Crystal	Space group	Functional	Site-projected magnetic moment of Mn [μB]	Site-projected magnetic moment of Fe [μB]
Na2MnFeF7	#74	r2SCAN+U	4.16	-4.05